Calculated properties

r²SCAN+rVV10 gives MoCl5 adsorbed on bare C54-TiSi2(001) (coverage 0.64 per nm², intact) (remark: the thin slab distorts; the surface is metastable, as it has a lower form; at best metastable, as a reacted form is lower in r2SCAN+rVV10) a deformation energy of the surface of 0.54 eV, a deformation energy of the adsorbate of 3.51 eV, an interaction energy of the deformed adsorbate and surface of -11.53 eV, a nonlocal dispersion term of the adsorption energy of -0.69 eV, a zero-point energy change on adsorption of 0.02 eV and a highest harmonic wavenumber of the adsorbate of 418 cm-1.
r²SCAN-D4//ωB97X-D3(BJ) predicts that gaseous GaH3(PMe3) (name: trihydrido(trimethylphosphine)gallium) (remark: not checked against measurements; the ion is at best metastable) has an anion vertical detachment energy (the anion is in loosely held pieces) of 1.34 eV.
harmonic transition-state theory on r²SCAN+rVV10//rev-vdW-DF2 predicts that the elementary step HCO* → CH* + O* on O-covered Ir(111) with 7.8 preadsorbed O atoms per nm² (1.03 nm² surface supercell) (remark: the same calculation in rev-vdW-DF2 missed its lab check on clean surfaces' barriers) has a log10 of the forward rate constant in s⁻¹ (200 °C) of -7.2, a log10 of the forward rate constant in s⁻¹ (300 °C) of -3.6, a log10 of the forward rate constant in s⁻¹ (400 °C) of -1.1 and a log10 of the backward rate constant in s⁻¹ (300 °C, per site at unit coverages) of 3.5.
B2GP-PLYP-D3(BJ)//ωB97X-D3(BJ) gives the GeH<sub>3</sub>⁺ + NH<sub>2</sub>⁻ channel in the electron-impact ion-pair dissociation of gas-phase GeH<sub>3</sub>(NH<sub>2</sub>) (remark: not checked against measurements) a thermochemical threshold energy at 0 K of 10.79 eV.
r²SCAN+rVV10 predicts that monoclinic (P21/c) Hf0.5Zr0.5O2 with Ge on 6.25% of the cation sites and uncompensated vacancies on 3.12% of the O sites (stress-free, one quasi-random Hf15Zr15Ge2O62 cell) (remark: not checked against measurements) has a mean static permittivity (at fixed strain) of 19.0, a mean optical permittivity of 4.84, a lowest principal static permittivity (at fixed strain) of 16.4, a middle principal static permittivity (at fixed strain) of 19.7 and a highest principal static permittivity (at fixed strain) of 21.1.
PBE0-D3(BJ)/SMD//B3LYP-D4 gives the breaking of the Si-O bond in a cluster model of SiO<sub>2</sub>, Si(OH)<sub>3</sub>-OSi(OH)<sub>3</sub>, by H<sub>3</sub>PO<sub>4</sub> with H<sub>3</sub>O⁺ participation in the aqueous phase (extra explicit H2O: 3, etchant: 1 mol/L, preassociated, mechanism: associative) (remark: this method missed its lab check) a Gibbs energy barrier at 25 °C (largest rise from the reactants or any minimum reached first) of 55.6 kJ/mol and a log10 of the Eyring rate per bond in s⁻¹ (25 °C, 1 mol/L of preassociated etchant) of 3.0.
PBE0-D3(BJ)/SMD//B3LYP-D4 predicts that the aqueous cleavage of the Si-O bond of Si(OH)3-OH by H2SO4 (3 further explicit waters, etchant at 1 mol/L, its parts already together, associative path) (remark: this method missed its lab check) has a Gibbs energy barrier at 25 °C (largest rise from the reactants or any minimum reached first) of 50.8 kJ/mol and a log10 of the Eyring rate per bond in s⁻¹ (25 °C, 1 mol/L of preassociated etchant) of 3.9.
PBEsol on rescaled r²SCAN geometries predicts that a suspended 0.42 nm diameter [110]-oriented nanowire of CoSi (space group P2<sub>1</sub>3, no. 198) (Co<sub>4</sub>Si<sub>4</sub> per period, 8 atoms in total) (remark: not checked against measurements; partly reconstructed from the ideal cut) has an excess energy over the bulk crystal (0 K) of 1.868 eV/atom and an excess energy per nominal surface area (0 K) of 2.95 J/m².
HSE06 predicts that Rh<sub>2</sub>LaP<sub>2</sub> (space group P4/nmm, no. 129) (at the r2SCAN equilibrium geometry) has a ballistic conductance per area (across the (001) plane) of 0.231 ×10¹⁵ S/m², a ballistic conductance per area (across the (100) plane) of 0.452 ×10¹⁵ S/m², a ballistic conductance per area (across the (110) plane) of 0.435 ×10¹⁵ S/m², a ballistic conductance per area (across the (101) plane) of 0.425 ×10¹⁵ S/m² and a ballistic conductance per area (across the (111) plane) of 0.420 ×10¹⁵ S/m².
rev-vdW-DF2 predicts that the reaction Al(C2H5)3Br* + ScBr2* → Al(C2H5)2Br* + Sc(C2H5)Br2* on Al/Sc-terminated Al3Sc(111) (remark: the saddle is only one stage's, and another may be higher; DFT didn't follow the whole path) has a Al-C distance in the transition state (breaking bond) of 3.02 Å, a C-Sc distance in the transition state (forming bond) of 2.28 Å, a magnitude of the transition state's imaginary frequency (rigid slab) of 44 cm-1, a net Bader charge on the adsorbate in the transition state of -0.58 e and a zero-point correction to the forward barrier of -0.03 eV.
scalar-relativistic r²SCAN predicts that an isolated neutral Li–As atom pair (energetically most favorable electronic state identified) has an energy of the next electron configuration found above the lowest (1.3 Å apart) of 0.78 eV, an energy of the next electron configuration found above the lowest (1.4 Å apart) of 0.07 eV, an energy of the next electron configuration found above the lowest (1.5 Å apart) of 0.52 eV, an energy of the next electron configuration found above the lowest (1.6 Å apart) of 0.74 eV, an energy of the next electron configuration found above the lowest (1.8 Å apart) of 0.10 eV and an energy of the next electron configuration found above the lowest (2 Å apart) of 0.30 eV.
B2GP-PLYP-D3(BJ)//ωB97X-D3(BJ) gives the gas-phase dissociation Hguan → CH3CHNC(N(CH3)2)NHCH(CH3)2 + CH3 (parent molecule: N,N'-diisopropyl-N'',N''-dimethylguanidine) (remark: not checked against measurements) a bond dissociation energy at 0 K of 3.19 eV.
RPBE//rev-vdW-DF2 predicts that the reaction Al(C2H5)3* + CoCl2* → Al(C2H5)3Cl* + CoCl* on Al/Co-terminated CoAl(110) (remark: this method puts whole depositions too far uphill; the program warned about an electronic state) has a reaction energy (each species adsorbed separately) of 0.05 eV.
rev-vdW-DF2//r²SCAN+rVV10 gives the etch step *Hf + *OH + HCl(g) + H2O(g) → *Hf-Cl + H2O(g) + H2O(g) (HCl turning OH into H2O, with H2O as the proton's relay) on hydroxylated monoclinic HfO<sub>2</sub> (001) slab, 7.6 bridging OH per nm² (surface unit cell of 1.06 nm²) (remark: not checked against measurements; a better way to the gas may need less) a desorption energy of both gaseous products of 1.79 eV.
TASK predicts that defect complex of an oxygen vacancy and an added nitrogen atom near the a-Al<sub>2</sub>O<sub>3</sub>/a-InGaZn<sub>4</sub>O<sub>7</sub> heterointerface (z = 0.1 Å into amorphous Al<sub>2</sub>O<sub>3</sub>, with z = 0 at interface 1) (remark: one site in one model; shallow levels aren't counted; includes a wider rearrangement of the stack) has a stable charge with the Fermi level at the VBM of amorphous InGaZn4O7 of 2 e and a stable charge with the Fermi level at the CBM of amorphous InGaZn4O7 of -1 e.
HSE06 on r²SCAN geometries gives an O atom (bonded to 1 In, 1 Ga and 1 Zn at 1.82 to 2.06 Å) in amorphous InGaZnO<sub>4</sub> (quenched, defect-free, sample ID 1) (remark: such values missed their lab check; a learned potential made the glass) a quadrupole coupling C_Q of ¹⁷O of -4.75 MHz.